NaAlSe2 (No. 122) | GW (G0W0 from HSE06) | calculated band gap: 4.58 eV